When a surface Mo atom (bonded to 10 Mo, and to 2 C of the adsorbate; 0.1 Å above the adsorbate-free surface's top heavy atom) beside reacted tricarbonyl(2,3-dimethylbutadiene)ruthenium (split into C8H10O2Ru (on Mo) and CO (on Mo)) on bare (110)-oriented molybdenum surface (adsorbate coverage of 0.89 per nm²) is calculated with PBEsol ΔSCF on r²SCAN+rVV10 geometries (remark: its lab check passed, but had no case like this; other products may be lower), the Mo 3d5/2 XPS peak position on a Fermi-referenced binding-energy scale calibrated with one measured line is 227.64 eV and the Mo 3d5/2 chemical shift referenced to the substrate's own Mo 3d5/2 line is -0.26 eV.